Q: What does DFT-PBE give for rhombohedral NaLiTaNbO6 [R3] (-1.6% biaxial strain in the (0001) plane)?
A: The out-of-plane strain ε_⊥ for the (0001) orientation is 1.013 %.

Task: estimate the DFT-PBEsol result for rhombohedral Zr3NbC4 [R-3m] (-1% biaxial strain in the (0001) plane).
Answer: out-of-plane strain ε_⊥ for the (0001) orientation 0.610 %

Q: What does PBE+D3(BJ) give for trigonal W4Se7Te [P3m1] (+3% biaxial strain in the (0001) plane)?
A: The out-of-plane strain ε_⊥ for the (0001) orientation is -1.128 %.

Task: estimate the DFT-PBEsol result for rhombohedral CaHfAs2 [R-3m] (-1% biaxial strain in the (0001) plane).
Answer: out-of-plane strain ε_⊥ for the (0001) orientation 0.861 %

Q: What does DFT-PBEsol give for hexagonal close-packed lanthanum metal (-0.8% biaxial strain in the (0001) plane)?
A: The out-of-plane strain ε_⊥ for the (0001) orientation is 0.521 %.

Task: estimate the DFT-PBE result for rhombohedral Zr5C2N3 [R-3m] (-0.75% biaxial strain in the (0001) plane).
Answer: out-of-plane strain ε_⊥ for the (0001) orientation 0.467 %

Task: estimate the DFT-PBE result for hexagonal Be2YN2Cl [P-6m2] (-1.6% biaxial strain in the (0001) plane).
Answer: out-of-plane strain ε_⊥ for the (0001) orientation 0.168 %

Q: What does DFT-PBE give for trigonal InGaP2 [P3m1] (+1.6% biaxial strain in the (0001) plane)?
A: The out-of-plane strain ε_⊥ for the (0001) orientation is -0.661 %.

Task: estimate the DFT-PBE result for rhombohedral Sn3Si4Ge7 [R3m] (+1% biaxial strain in the (0001) plane).
Answer: out-of-plane strain ε_⊥ for the (0001) orientation -0.382 %

Task: estimate the DFT-PBE result for trigonal WMo3N4 [P-3m1] (+1.5% biaxial strain in the (0001) plane).
Answer: out-of-plane strain ε_⊥ for the (0001) orientation -0.842 %

Q: What does rev-vdW-DF2 give for Sc2GeSb2Se7 [P-3m1] (+0.75% biaxial strain in the (0001) plane)?
A: The out-of-plane strain ε_⊥ for the (0001) orientation is -0.578 %.

Q: What does DFT-PBEsol give for Ti3C2Ge MAX phase (-1.5% biaxial strain in the (0001) plane)?
A: The out-of-plane strain ε_⊥ for the (0001) orientation is 0.864 %.

Task: estimate the DFT-PBE result for rhombohedral Ga5PAs4 [R3m] (+2% biaxial strain in the (0001) plane).
Answer: out-of-plane strain ε_⊥ for the (0001) orientation -0.813 %

Q: What does DFT-PBE give for rhombohedral Ga7Te10 [R32] (-1% biaxial strain in the (0001) plane)?
A: The out-of-plane strain ε_⊥ for the (0001) orientation is 0.363 %.

Q: What does DFT-PBEsol give for NiAs-type aluminium phosphide (+0.5% biaxial strain in the (0001) plane)?
A: The out-of-plane strain ε_⊥ for the (0001) orientation is -0.292 %.

Task: estimate the rev-vdW-DF2 result for rhombohedral Ge2BiSbTe5 [R3m] (-1.5% biaxial strain in the (0001) plane).
Answer: out-of-plane strain ε_⊥ for the (0001) orientation 1.254 %

Task: estimate the DFT-PBE result for trigonal V2STe2 [P3m1] (-3.6% biaxial strain in the (0001) plane).
Answer: out-of-plane strain ε_⊥ for the (0001) orientation 0.949 %

Task: estimate the DFT-PBE result for Ru5Pt [P-6m2] (-0.75% biaxial strain in the (0001) plane).
Answer: out-of-plane strain ε_⊥ for the (0001) orientation 0.499 %

Q: What does DFT-PBE give for Ni4GeSi3 [R3] (-1% biaxial strain in the (0001) plane)?
A: The out-of-plane strain ε_⊥ for the (0001) orientation is 1.092 %.

Task: estimate the DFT-PBE result for trigonal Co2Ni2Cu4Al7 [P3m1] (-1.2% biaxial strain in the (0001) plane).
Answer: out-of-plane strain ε_⊥ for the (0001) orientation 0.603 %

Task: estimate the DFT-PBEsol result for hexagonal trisodium antimonide (+0.75% biaxial strain in the (0001) plane).
Answer: out-of-plane strain ε_⊥ for the (0001) orientation -0.136 %

Q: What does DFT-PBE give for hexagonal Li6PBi [P-6m2] (-0.75% biaxial strain in the (0001) plane)?
A: The out-of-plane strain ε_⊥ for the (0001) orientation is 0.051 %.

Task: estimate the PBE+D3(BJ) result for trigonal NbWMo2S8 [P3m1] (+1.5% biaxial strain in the (0001) plane).
Answer: out-of-plane strain ε_⊥ for the (0001) orientation -0.432 %

Q: What does PBE+D3(BJ) give for trigonal MgAl2SiO6 [P-3m1] (+3% biaxial strain in the (0001) plane)?
A: The out-of-plane strain ε_⊥ for the (0001) orientation is -2.436 %.